Simulation summary

Within HSE06 on r2SCAN geometries, an O atom (neighbours Ga at 1.81 Å (which has 4 O), Zn at 1.90 Å (4 O), Zn at 1.97 Å (5 O); 2.46 Å from the defect) at an O vacancy with two H 3.8 and 4.0 Å away (charge +1; as unbonded H and H on metal; the missing O was bonded to 3 Ga; the metals nearest to the vacant site are Ga at 1.7 Å, Ga at 2.1 Å, Ga at 2.5 Å, Ga at 3.0 Å and Ga at 3.4 Å) in gallium zinc oxide (amorphous, 5 Ga per 1 Zn) (remark: a learned potential made the glass; this form is never the stable one in HSE06) is found to have an isotropic component of the ¹⁷O hyperfine tensor of -18.9 MHz, a principal ¹⁷O hyperfine coupling constant of smallest magnitude of -9.5 MHz, a principal value of A(¹⁷O) with the second-largest magnitude of -9.5 MHz and a ¹⁷O hyperfine tensor eigenvalue of greatest magnitude of -37.8 MHz.
Within LAK on r2SCAN geometries, an O atom (neighbours Ga at 1.86 Å (which has 4 O), Ga at 1.88 Å (3 O), Ga at 2.00 Å (5 O); 3.51 Å from the defect) at an O vacancy holding one H (charge 0; as H on metal; the missing O was bonded to 2 In and 2 Ga; nearest metals Ga at 1.8 Å, In at 2.0 Å, In at 2.3 Å, Ga at 2.5 Å and Ga at 3.7 Å) in amorphous In-Ga oxide (In:Ga = 1:2) (remark: not checked against measurements; a learned potential made the glass; it may ionize in a larger cell; this form is never the stable one in HSE06) is found to have an isotropic component of the ¹⁷O hyperfine tensor of -48.0 MHz, a principal ¹⁷O hyperfine coupling constant of smallest magnitude of -37.3 MHz, a principal value of A(¹⁷O) with the second-largest magnitude of -37.6 MHz and a ¹⁷O hyperfine tensor eigenvalue of greatest magnitude of -69.0 MHz.
An O atom (neighbours Ga at 1.84 Å (which has 4 O), Ga at 1.86 Å (4 O), Ga at 1.89 Å (4 O); 3.93 Å from the defect) at an O vacancy holding one H (charge 0; as H on metal; the missing O was bonded to 3 Ga; nearest metals Ga at 1.5 Å, Ga at 2.0 Å, Ga at 3.0 Å, Ga at 3.2 Å and Ga at 3.3 Å) in amorphous form of Ga$_{2}$O$_{3}$ was studied in HSE06 on r2SCAN geometries (remark: not checked against measurements; a learned potential made the glass; this form is never the stable one in HSE06), where its isotropic component of the ¹⁷O hyperfine tensor equals -82.0 MHz, its principal ¹⁷O hyperfine coupling constant of smallest magnitude equals -67.0 MHz, its principal value of A(¹⁷O) with the second-largest magnitude equals -67.0 MHz and its ¹⁷O hyperfine tensor eigenvalue of greatest magnitude equals -110 MHz.
Within r²SCAN, an O atom (neighbours In at 2.09 Å (which has 4 O), In at 2.15 Å (5 O), In at 2.20 Å (4 O); 2.6 Å from the defect) at an O vacancy with one H 2.6 Å away (charge 0; as H on metal; the missing O was bonded to 3 In and 1 Zn; the metals nearest to the vacant site are In at 1.8 Å, Zn at 1.9 Å, In at 2.2 Å, In at 2.7 Å and In at 3.4 Å) in amorphous In-Zn oxide (In:Zn = 2:1) (remark: not checked against measurements; a learned potential made the glass; the structure isn't a minimum in HSE06; it may ionize in a larger cell; this form is never the stable one in HSE06) is found to have an isotropic component of the ¹⁷O hyperfine tensor of -33.2 MHz, a principal ¹⁷O hyperfine coupling constant of smallest magnitude of -23.4 MHz, a principal value of A(¹⁷O) with the second-largest magnitude of -23.7 MHz and a ¹⁷O hyperfine tensor eigenvalue of greatest magnitude of -52.4 MHz.
An O atom (neighbours Ga at 1.79 Å (which has 3 O), Ga at 1.84 Å (5 O), Ga at 2.22 Å (5 O); 4.27 Å from the defect) at an O vacancy holding one H (charge 0; as H on metal; the missing O was bonded to 4 Ga; nearest metals Ga at 1.9 Å, Ga at 2.1 Å, Ga at 2.5 Å, Ga at 2.5 Å and Ga at 2.6 Å) in indium gallium oxide (amorphous, 1 In per 5 Ga) was studied in r²SCAN (remark: not checked against measurements; a learned potential made the glass; it may ionize in a larger cell; this form is never the stable one in HSE06), where its isotropic component of the ¹⁷O hyperfine tensor equals -77.7 MHz, its principal ¹⁷O hyperfine coupling constant of smallest magnitude equals -68.0 MHz, its principal value of A(¹⁷O) with the second-largest magnitude equals -68.3 MHz and its ¹⁷O hyperfine tensor eigenvalue of greatest magnitude equals -96.6 MHz.